Calculated properties

We ran HSE06 on r²SCAN geometries on an In atom (with a share of the trapped electrons; neighbours O at 2.13, 2.23, 2.38 and 2.46 Å; nearest metal Ga at 3.14 Å; 3.99 Å from the defect) at interstitial H (charge -1; as a hydroxyl; nearest metals Zn at 2.4 Å, Ga at 2.5 Å, In at 2.6 Å, In at 2.7 Å and Zn at 3.0 Å) in amorphous InGaZnO4 (cooled at 3 K/ps) (remark: such values missed their lab check, which had only other elements; a learned potential made the glass; it may ionize in a larger cell; metals trap two of the electrons, and in HSE06 such forms are almost never as stable as charge +1; includes a lasting rearrangement of the glass) and found that its quadrupole coupling C_Q of ¹¹⁵In is -240 MHz and its field-gradient asymmetry η is 0.78.